According to AM05, Ti₄InGeN₂ (P6̄m2) has a density of states within about 0.2 eV of the Fermi level of 0.537 states/eV per atom.
At the HSE06 level, hexagonal tricobalt nitride shows a density of states within about 0.2 eV of the Fermi level of 0.246 states/eV per atom, a spin polarisation near the Fermi level of -86.60 % and a largest spin moment on one atom of 2.143 μB.
According to BEEF-vdW, SrPtSi₂ (strontium platinum silicide) (R3̄m) has a density of states within about 0.2 eV of the Fermi level of 0.301 states/eV per atom and a mean Fermi velocity of 6.830 10⁵ m/s.
At the MS-PBEl level, La₂GaSn intermetallic (Amm2) (at the lattice parameters of Sr₂GaSn) shows a density of states within about 0.2 eV of the Fermi level of 1.009 states/eV per atom and a mean Fermi velocity of 2.412 10⁵ m/s.
According to rSCAN, Ta7Pt (I4/mmm) (-1% uniaxial strain along [100]) has a density of states within about 0.2 eV of the Fermi level of 0.676 states/eV per atom.
At the GGA-PBEsol level, NbSiC₂ (R3m) shows a density of states within about 0.2 eV of the Fermi level of 0.468 states/eV per atom, a mean Fermi velocity of 3.318 10⁵ m/s, a shear modulus (Hill average) of 78.80 GPa, a Young's modulus (Hill average) of 209.1 GPa, an elastic constant C11 of 372.4 GPa and an elastic constant C12 of 116.6 GPa.
According to WC, Ca2Ag3 (P-3m1) has a density of states within about 0.2 eV of the Fermi level of 0.525 states/eV per atom.
At the r²SCAN level, Ti₂RuRh intermetallic (Fm3̄m) shows a density of states within about 0.2 eV of the Fermi level of 0.885 states/eV per atom, a mean Fermi velocity of 3.341 10⁵ m/s, a Drude plasma energy (mean over directions) of 4.618 eV and a resistivity times mean free path, ρλ (mean over directions) of 9.193 10⁻¹⁶ Ω m².
According to WC, Ti₂PdNi₃Al₂ intermetallic (P4̄m2) has a density of states within about 0.2 eV of the Fermi level of 0.840 states/eV per atom.
At the LDA+SOC level, LaHfAu₂Ga₂ intermetallic (P6̄m2) shows a density of states within about 0.2 eV of the Fermi level of 0.692 states/eV per atom.
At the r²SCAN level, YPd intermetallic (Cmcm) shows a density of states within about 0.2 eV of the Fermi level of 0.641 states/eV per atom.
According to SCAN, NbV₃C₄ (niobium vanadium carbide) (Pmmm) has a density of states within about 0.2 eV of the Fermi level of 0.499 states/eV per atom.
According to r2SCAN+D3(BJ), ordered Ta₃Te₁.₅S₀.₅ (Amm2) (-1% uniaxial deformation along [010]) has a density of states within about 0.2 eV of the Fermi level of 0.572 states/eV per atom, an energy relative to the unstrained cell of 1.372 meV/atom and a uniaxial stress, positive in tension of -2.139 GPa.
According to rVV10, Fe₃PdO (iron palladium oxide) (Pm3̄m) (at the lattice parameters of Fe₃PdN) has a density of states within about 0.2 eV of the Fermi level of 0.886 states/eV per atom, a spin polarisation near the Fermi level of -81.81 % and a largest spin moment on one atom of 2.559 μB.
According to HSE06, CdSnS2 (P4/mmm) has a density of states within about 0.2 eV of the Fermi level of 0.122 states/eV per atom.
At the PBEsol+SOC level, ScRuCo2C (P4/mmm) (-2% biaxial strain in the (001) plane) shows a density of states within about 0.2 eV of the Fermi level of 0.453 states/eV per atom, a largest spin moment on one atom of 0.494 μB and a largest orbital moment on one atom, in size of 0.010 μB.
At the r2SCAN+rVV10 level, Pt₃Cu intermetallic (I4/mmm) (at the lattice parameters of Co₃Cu) shows a density of states within about 0.2 eV of the Fermi level of 0.772 states/eV per atom and a mean Fermi velocity of 3.922 10⁵ m/s.
At the WC level, TiCu₂Sn intermetallic (I4/mmm) shows a density of states within about 0.2 eV of the Fermi level of 0.738 states/eV per atom and a mean Fermi velocity of 3.573 10⁵ m/s.
At the HSE12 level, TaAl₅ intermetallic (Cm) shows a density of states within about 0.2 eV of the Fermi level of 0.275 states/eV per atom.
According to AM05, Co₃Al₂Ge₂ (cobalt aluminum germanide) (Immm) (+0.5% equibiaxial strain in (100)) has a density of states within about 0.2 eV of the Fermi level of 0.474 states/eV per atom.
According to SCAN, Ta2V2CN3 (Pmm2) (remark: doubtful: the average over energy may be far from the value at the Fermi level itself, and can even change the other way) has a density of states within about 0.2 eV of the Fermi level of 0.429 states/eV per atom.
At the HSE06 level, In₄N₃Sb (Pm) shows a density of states within about 0.2 eV of the Fermi level of 0.086 states/eV per atom.
At the SCAN level, Fe₃Al (triiron aluminide) (Fm3̄m) (+2% equibiaxial strain in (001)) shows a density of states within about 0.2 eV of the Fermi level of 0.585 states/eV per atom, a mean Fermi velocity of 4.078 10⁵ m/s, a spin polarisation near the Fermi level of -38.41 %, a largest spin moment on one atom of 2.506 μB, an energy relative to the unstrained cell of -14.63 meV/atom and a mean in-plane stress, positive in tension of -3.149 GPa. Experiment gives unstrained Fe3Al (D03, Fm-3m) an ordered moment of 1.46 μB (for Fe, Fe1 site).
At the GGA-PBEsol level, GaAlNSb (P4̄m2) shows a density of states within about 0.2 eV of the Fermi level of 0.343 states/eV per atom.